{"formula": "amorphous In-Zn oxide (In:Zn = 1:2)", "case": "O atom (bonded to 1 In and 3 Zn at 1.99 to 2.23 Å), defect-free, quenched sample 7", "xc": "r2SCAN meta-GGA", "remark": "such values missed their lab check; a learned potential made the glass", "C_Q(¹⁷O) [MHz]": 1.95, "EFG asymmetry parameter η": 0.44}
{"formula": "a-Ga-Zn-O (cation ratio Ga:Zn = 1:1)", "case": "O atom (neighbours Ga at 1.83 Å (which has 4 O), Ga at 1.85 Å (4 O), Zn at 2.01 Å (3 O); 3.2 Å from the defect) at an O vacancy holding one H (charge +1; as H on metal; the missing O was bonded to 2 Ga and 1 Zn; nearest metals Ga at 1.6 Å, Ga at 2.0 Å, Zn at 2.5 Å, Zn at 3.1 Å and Zn at 3.3 Å)", "xc": "LAK on r2SCAN geometries", "remark": "such values missed their lab check; a learned potential made the glass", "C_Q(¹⁷O) [MHz]": 5.50, "EFG asymmetry parameter η": 0.52}
{"formula": "a-InGaZnO (In:Ga:Zn = 1:2:1)", "case": "O atom (bonded to 2 Ga and 1 Zn; 2.68 Å from the defect) at an O vacancy (charge 0; the missing O was bonded to 1 In and 2 Ga; nearest metals Ga at 1.6 Å, Ga at 1.6 Å, In at 2.9 Å, Ga at 3.1 Å and Zn at 3.1 Å)", "xc": "r2SCAN meta-GGA", "remark": "such values missed their lab check; a learned potential made the glass", "C_Q(¹⁷O) [MHz]": 3.76, "EFG asymmetry parameter η": 0.36}
{"formula": "amorphous-phase InGaZnO₄", "case": "O atom (bonded to 1 In, 1 Ga and 1 Zn; 3.56 Å from the defect) at an O vacancy holding one H (charge -1; as H on metal; the missing O was bonded to 2 Ga and 1 Zn; nearest metals Ga at 1.4 Å, Zn at 1.9 Å, Ga at 2.3 Å, Ga at 3.0 Å and Zn at 3.4 Å)", "xc": "LAK on r2SCAN geometries", "remark": "such values missed their lab check; a learned potential made the glass; it may ionize in a larger cell; metals trap two of the electrons, and in HSE06 such forms are almost never as stable as charge +1", "C_Q(¹⁷O) [MHz]": 4.90}
{"formula": "a-In-Zn-O (cation ratio In:Zn = 1:3)", "case": "O atom (bonded to 1 In and 3 Zn; 3.43 Å from the defect) at an O vacancy (charge +2; the missing O was bonded to 4 Zn; nearest metals Zn at 1.8 Å, Zn at 1.9 Å, Zn at 2.0 Å, Zn at 2.1 Å and Zn at 3.0 Å)", "xc": "r2SCAN meta-GGA", "remark": "such values missed their lab check; a learned potential made the glass; the sign means little, as η is near 1", "C_Q(¹⁷O) [MHz]": -2.28, "EFG asymmetry parameter η": 0.99}
{"formula": "a-InGaZnO (In:Ga:Zn = 2:3:1)", "case": "O atom (bonded to 1 In, 1 Ga and 1 Zn at 1.89 to 2.11 Å), sample 6, generated by quenching, no defect introduced", "xc": "HSE06 on r2SCAN geometries", "remark": "such values missed their lab check; a learned potential made the glass", "C_Q(¹⁷O) [MHz]": 4.99}
{"formula": "a-Ga-Zn-O (cation ratio Ga:Zn = 1:2)", "case": "O atom (bonded to 4 Zn; 3.96 Å from the defect) at an O vacancy (charge +2; the missing O was bonded to 1 Ga and 2 Zn; nearest metals Zn at 2.1 Å, Zn at 2.1 Å, Ga at 2.5 Å, Zn at 2.9 Å and Zn at 3.3 Å)", "xc": "LAK on r2SCAN geometries", "remark": "such values missed their lab check; a learned potential made the glass; includes a lasting rearrangement of the glass", "C_Q(¹⁷O) [MHz]": -2.49}
{"formula": "a-In-Ga-O (cation ratio In:Ga = 3:1)", "case": "O atom (bonded to 1 In and 2 Ga; 2.90 Å from the defect) at an O vacancy holding one H (charge +1; as H on metal; the missing O was bonded to 2 In and 2 Ga; nearest metals Ga at 1.9 Å, In at 2.3 Å, Ga at 2.4 Å, In at 2.5 Å and Ga at 3.4 Å)", "xc": "r2SCAN meta-GGA", "remark": "such values missed their lab check; a learned potential made the glass; the structure isn't a minimum in HSE06; includes a lasting rearrangement of the glass", "C_Q(¹⁷O) [MHz]": 3.72, "EFG asymmetry parameter η": 0.25}
{"formula": "a-Ga-Zn-O (cation ratio Ga:Zn = 1:5)", "case": "O atom (bonded to 4 Zn at 1.94 to 2.01 Å), sample 5, generated by quenching, no defect introduced", "xc": "r2SCAN meta-GGA", "remark": "such values missed their lab check; a learned potential made the glass", "C_Q(¹⁷O) [MHz]": 3.30, "EFG asymmetry parameter η": 0.53}
{"formula": "a-InGaZnO (In:Ga:Zn = 1:3:2)", "case": "O atom (bonded to 2 Ga and 1 Zn; 3.95 Å from the defect) at interstitial H (charge +1; as a hydroxyl; nearest metals Zn at 2.3 Å, In at 2.6 Å, Ga at 2.8 Å, Zn at 2.9 Å and Ga at 2.9 Å)", "xc": "r2SCAN meta-GGA", "remark": "such values missed their lab check; a learned potential made the glass; includes a lasting rearrangement of the glass", "C_Q(¹⁷O) [MHz]": -2.96, "EFG asymmetry parameter η": 0.55}
{"formula": "a-In-Ga-O (cation ratio In:Ga = 1:1)", "case": "O atom (bonded to 3 In and 1 Ga at 1.90 to 2.38 Å), sample 8, generated by quenching, no defect introduced", "xc": "HSE06 on r2SCAN geometries", "remark": "such values missed their lab check; a learned potential made the glass", "C_Q(¹⁷O) [MHz]": -4.03}
{"formula": "amorphous Ga-Zn oxide (Ga:Zn = 2:1)", "case": "O atom (bonded to 1 Ga and 2 Zn; 3.25 Å from the defect) at interstitial H (charge -1; as H on metal; nearest metals Ga at 1.6 Å, Zn at 2.1 Å, Zn at 2.8 Å, Ga at 2.9 Å and Zn at 3.5 Å)", "xc": "LAK on r2SCAN geometries", "remark": "such values missed their lab check; a learned potential made the glass; usually not the lowest form at this charge; includes a lasting rearrangement of the glass", "C_Q(¹⁷O) [MHz]": 5.34}
{"formula": "a-InGaZnO (In:Ga:Zn = 3:2:1)", "case": "O atom (bonded to 3 In and 1 Ga; 3.53 Å from the defect) at interstitial H (charge +1; as a hydroxyl; nearest metals Ga at 2.4 Å, Zn at 2.7 Å, In at 2.7 Å, Ga at 2.8 Å and In at 3.2 Å)", "xc": "HSE06 on r2SCAN geometries", "remark": "such values missed their lab check; a learned potential made the glass", "C_Q(¹⁷O) [MHz]": 4.05}
{"formula": "a-InGaZnO (In:Ga:Zn = 1:4:1)", "case": "O atom (bonded to 2 In, 1 Ga and 1 Zn; 3.29 Å from the defect) at interstitial H (charge -1; as a hydroxyl; nearest metals Ga at 2.4 Å, Ga at 2.5 Å, Ga at 2.6 Å, Ga at 3.0 Å and In at 3.1 Å)", "xc": "HSE06 on r2SCAN geometries", "remark": "such values missed their lab check; a learned potential made the glass; metals trap two of the electrons, and in HSE06 such forms are almost never as stable as charge +1; the sign means little, as η is near 1", "C_Q(¹⁷O) [MHz]": 2.01}
{"formula": "amorphous In-Ga-Zn oxide (In:Ga:Zn = 1:3:6)", "case": "O atom (bonded to 2 Ga and 2 Zn; 3.25 Å from the defect) at an O vacancy (charge +2; the missing O was bonded to 4 Zn; nearest metals Zn at 2.1 Å, Zn at 2.6 Å, Zn at 2.8 Å, Zn at 2.9 Å and Ga at 3.5 Å)", "xc": "LAK on r2SCAN geometries", "remark": "such values missed their lab check; a learned potential made the glass", "C_Q(¹⁷O) [MHz]": 3.11}
{"formula": "a-Ga-Zn-O (cation ratio Ga:Zn = 5:1)", "case": "O atom (bonded to 1 Ga and 2 Zn; 3.21 Å from the defect) at an O vacancy holding one H (charge +1; as H on metal; the missing O was bonded to 2 Ga and 1 Zn; nearest metals Ga at 1.8 Å, Ga at 2.2 Å, Zn at 2.4 Å, Ga at 2.9 Å and Ga at 3.1 Å)", "xc": "LAK on r2SCAN geometries", "remark": "such values missed their lab check; a learned potential made the glass", "C_Q(¹⁷O) [MHz]": 4.50}